Calculated properties

the (112̄0) LaPdAuIn surface (R3m) (t_film = 9.4 Å) was studied in PBEsol, where its density of states within about 0.2 eV of the Fermi level equals 0.613 states/eV per atom.
A neutral copper-site vacancy (V_Cu) (next to 4 Cu and 8 Pt) in Pt₂Cu (P1̄) (36-atom host supercell) was studied in PBEsol, where its density of states within about 0.4 eV of the Fermi level equals 0.907 states/eV per atom.
Within LDA, Si₂Te₂I (P1̄) is found to have a calculated widest gap near the Fermi level of 1.028 eV and a calculated gap between filled and empty levels of 1.028 eV.
the (112̄0) InSbTe₂ surface (R3m) (t_film = 10.7 Å) was studied in HSE06, where its electron affinity equals 3.93 eV.
Within LDA, a sheet of HgHI (P1) (1 layer) is found to have a hole mass (harmonic mean over directions) of 0.506 m_e.
Within PBEsol, Se substituting for As (next to 3 As and 1 Fe) in FeAs4 (C2/m) (1 in 24) is found to have a density of states within about 0.4 eV of the Fermi level of 0.287 states/eV per atom.
Within vdW-DF2, a neutral zinc-site vacancy (V_Zn) (site 2 of 2) in BeZn₃S₂Se₂ (Cmm2) (32-atom host supercell) (remark: doubtful: the moment doesn't fit the electron count, so bands are partly filled on this k-mesh) is found to have a net spin moment of the cell of 0.796 μB and a largest spin moment on one atom of 0.117 μB.
the (110) Ca₂Pd₂Au₃ surface (C2/m) (t_film = 12.0 Å) was studied in vdW-DF3-opt1, where its density of states within about 0.2 eV of the Fermi level equals 0.335 states/eV per atom.
the (001) NiCu₈ surface (I4/mmm) (t_film = 5.3 Å) was studied in HSE06 (remark: doubtful: it includes the strain energy of another functional's geometry), where its surface energy equals 1.51 J/m².
the (101) BaScAs surface (P4/nmm) (t_film = 11.9 Å) was studied in PBEsol, where its density of states within about 0.2 eV of the Fermi level equals 1.240 states/eV per atom.
Within SCAN, TaVAl₆ (P4/mmm) (remark: doubtful: it includes the strain energy of another functional's geometry) is found to have a formation energy of -0.33 eV per atom.
Within HSE06, cobalt replacing gold (Co_Au) (next to 4 Ag, 2 Au and 6 Zn) in Au₅Ag₂Zn₅ (C2/m) (1/15 substitution) is found to have a spin polarisation near the Fermi level of -0.66 %, a net spin moment of the cell of 1.888 μB and a largest spin moment on one atom of 2.021 μB.
the (101̄1) Ta₇Rh₆ surface (R3̄m) (t_film = 8.8 Å) was studied in r2SCAN, where its surface energy equals 2.82 J/m².
Cadmium replacing palladium (Cd_Pd) (site 2 of 4) in Pd₉NiSn₂ (P4/mmm) (2.78% Cd-doped) was studied in r2SCAN, where its density of states within about 0.4 eV of the Fermi level equals 0.649 states/eV per atom, its spin polarisation near the Fermi level equals -22.50 % and its largest spin moment on one atom equals 1.286 μB.
Within PBEsol, aluminum replacing cobalt (Al_Co) in MoCoSi (F4̄3m) (1/8 substitution) is found to have a largest spin moment on one atom of 0.000 μB.
Within HSE12s, a sheet of HfSn2S4Se2 (C2/m) (3 layers) is found to have an ionization energy of 6.72 eV.
The (110) surface of pyrite-type PbO2 (Pa-3) (7.6 Å film) was studied in LDA (remark: doubtful: it includes the strain energy of another functional's geometry), where its surface energy equals 1.20 J/m².
Within r2SCAN+rVV10, niobium replacing molybdenum (Nb_Mo) (site 2 of 2) in VMo₂TaS₈ (Pmm2) (1/4 substitution) is found to have a lattice constant a of 3.239 Å, a lattice constant b of 12.21 Å, a lattice constant c of 5.617 Å, a mean distance from the doped site to its 6 nearest neighbours of 2.453 Å and a change in volume per atom of 1.415 %.
A neutral Te-on-Se antisite (site 6 of 6) in Hf2Se3Te (P3m1) (36-atom cell) was studied in HSE06+D3(BJ), where its density of states within about 0.4 eV of the Fermi level equals 0.134 states/eV per atom.
Within rVV10, a neutral hafnium-site vacancy (v_Hf) (next to 3 S and 3 Se) in Hf₂VS₃Se₃ (P1) (36-atom host supercell) is found to have a density of states within about 0.4 eV of the Fermi level of 0.349 states/eV per atom, a net spin moment of the cell of 0.000 μB and a largest spin moment on one atom of 0.000 μB.
Within PET-MAD-S 1.6 (machine-learned potential), TaCu₂Zn₃ (P4/mmm) is found to have a bulk modulus of 133 GPa.
Within HSE06, the (100) BeHg₃Te₄ surface (I4̄2m) (t_film = 15.7 Å) (remark: doubtful: the cells may differ in a second way, such as a distortion that only some of them made, so their differences needn't come from the stated change) is found to have a calculated smallest direct gap of 1.490 eV.
the (0001) BaPb₃ surface (R3̄m) (t_film = 5.7 Å) was studied in r2SCAN, where its mean distance to the nearest neighbour equals 3.329 Å, its distance between the film's outermost nuclei equals 3.310 Å and its shortest distance between two atoms equals 3.196 Å.
Chlorine replacing sulfur (Cl_S) (site 5 of 6) in ordered ZnS₀.₇₅Te₀.₂₅ (Cm) (1/12 substitution) was studied in PBEsol, where its substitution energy equals 1.43 eV.
The (10-10) surface of Cr2Al (P-3m1) (14.1 Å film) was studied in r2SCAN, where its mean distance to the nearest neighbour equals 2.350 Å and its distance between the film's outermost nuclei equals 12.45 Å.
Within r2SCAN+D3(BJ)-ATM, palladium replacing aluminum (Pd_Al) (site 3 of 3) in MoAl₅ (P6₃22) (1/40 substitution) is found to have a density of states within about 0.4 eV of the Fermi level of 0.229 states/eV per atom.
the (100) Be₃ZnO₄ surface (I4̄2m) (t_film = 6.0 Å) was studied in r2SCAN+D3(BJ)-ATM, where its calculated smallest direct gap equals 0.687 eV.
Within HSE06, neutral hydrogen in an interstitial position (Hᵢ) in BaMn₂As₂O (P4/mmm) (24-atom host supercell) is found to have a density of states within about 0.4 eV of the Fermi level of 0.288 states/eV per atom, a spin polarisation near the Fermi level of 9.02 %, a net spin moment of the cell of 0.323 μB and a largest spin moment on one atom of 3.862 μB.
the (110) VPdAu surface (I4mm) (t_film = 13.6 Å) was studied in r2SCAN, where its magnetic moment equals 0.76 μB per atom.
Within r2SCAN+D3(BJ), cadmium replacing gold (Cd_Au) in LiAuC₂ (P6̄m2) (1/12 substitution) is found to have a substitution energy of 0.39 eV.
Zn2HfGeO6 (R3) was studied in LDA (remark: doubtful: it includes the strain energy of another functional's geometry), where its formation energy equals -2.45 eV per atom.
ordered WS₁.₅Te₀.₅ (P2/m) was studied in rVV10 (remark: doubtful), where its electron effective mass equals 0.58 electron masses.